DFT results

| formula | case | functional | remark | result |
|---|---|---|---|---|
| reaction Ir(acac)(CO)<sub>2</sub>* → Ir(CH<sub>3</sub>C(O)CC(CH<sub>3</sub>)O)(CO)<sub>2</sub>* + H* on Ir(111) precovered with 5.0 C<sub>2</sub>H<sub>5</sub> per nm² | 1.61 nm² cell, acac: acetylacetonate | optB88-vdW//rev-vdW-DF2 | the same calculation in rev-vdW-DF2 missed its lab check on clean surfaces' barriers; the barrier may be too low, as DFT didn't follow the whole path; DFT didn't follow the whole path | E<sub>a</sub> from the adsorbed reactant 2.08 eV; transition-state level on the energy profile, with the gas-phase reactant as zero 0.67 eV |
| dissociation of adsorbed Al(CH<sub>3</sub>)<sub>3</sub> into adsorbed Al(CH<sub>3</sub>)<sub>2</sub> and CH<sub>3</sub> on Al/Ni-terminated NiAl(110) with 1.2 1,4-diisopropyl-1,4-diazabutadiene (iPr-dad) per nm² already adsorbed | 1.64 nm² cell, iPr-dad: 1,4-diisopropyl-1,4-diazabutadiene | r2SCAN+rVV10//rev-vdW-DF2 | the same calculation in rev-vdW-DF2 missed its lab check on clean surfaces' barriers | E<sub>a</sub> from the adsorbed reactant 0.08 eV; activation barrier for the back reaction starting from separately adsorbed products 0.40 eV; transition-state level on the energy profile, with the gas-phase reactant as zero -1.07 eV |
| Rh(hfac)* → Rh* + hfac* over Rh(100), hfac being hexafluoroacetylacetonate | hfac: hexafluoroacetylacetonate | optB88-vdW//rev-vdW-DF2 | the same calculation in rev-vdW-DF2 missed its lab check; a bond is so stretched that an adsorbate may be little more than its pieces | E<sub>a</sub> from the adsorbed reactant 0.32 eV |
| bond scission step SiH<sub>3</sub>CH<sub>3</sub>* → SiH<sub>2</sub>CH<sub>3</sub>* + H* on the Ni/Si-terminated (111) facet of NiSi at an initial coverage of 6.9 Cl* per nm² | 1.16 nm² cell | optB88-vdW//rev-vdW-DF2 | the same calculation in rev-vdW-DF2 missed its lab check on clean surfaces' barriers; the saddle has no imaginary mode on a rigid slab; the surface itself rearranges | E<sub>a</sub> from the adsorbed reactant 0.63 eV |
| bond scission step AlI<sub>3</sub>* → AlI<sub>2</sub>* + I* on the Al/Rh-terminated (110) facet of RhAl at an initial coverage of 11.9 F* per nm² | 1.01 nm² cell | r2SCAN+rVV10//rev-vdW-DF2 | the same calculation in rev-vdW-DF2 missed its lab check on clean surfaces' barriers; the surface itself rearranges; the layer rearranges into a lower form than its reference; an adsorbed state may be short-lived; it may split as it lands; the layer has a lower arrangement that the search missed; the saddle has no imaginary mode on a rigid slab; counts from the reactant's rearranged layer; may include a further rebuilding of the surface | E<sub>a</sub> from the adsorbed reactant 0.08 eV |
| the reaction Zn(C2H5)2* → Zn(C2H5)* + C2H5* on Ru(0001) precovered with 3.1 Me-amd per nm² | 1.59 nm² cell, Me-amd: N,N'-dimethylacetamidinate | RPBE//rev-vdW-DF2 | the reactant is unbound in this method, so this means little | E<sub>a</sub> from the adsorbed reactant 0.34 eV |
| HI_ad → H_ad + I_ad on WSi<sub>2</sub>(112) (tetragonal, Si termination, preadsorbed Cl at 4.8 nm⁻²) | 1.24 nm² cell | optB88-vdW//rev-vdW-DF2 | the same calculation in rev-vdW-DF2 missed its lab check on clean surfaces' barriers | E<sub>a</sub> from the adsorbed reactant 0.40 eV; E<sub>TS</sub>(covered) − E<sub>TS</sub>(clean), both relative to the gas phase 0.50 eV |
| CH<sub>3</sub>CH<sub>2</sub>OH* → CH<sub>3</sub>CHOH* + H* on Mo(110) precovered with 4.5 N(CH<sub>3</sub>)<sub>2</sub>/nm² | 1.12 nm² cell | r2SCAN+rVV10//rev-vdW-DF2 | the same calculation in rev-vdW-DF2 missed its lab check on clean surfaces' barriers; the layer rearranges into a higher form than its reference, and a lower one may exist | E<sub>a</sub> from the adsorbed reactant 0.76 eV; activation barrier for the back reaction starting from separately adsorbed products 1.19 eV; transition-state level on the energy profile, with the gas-phase reactant as zero 0.39 eV |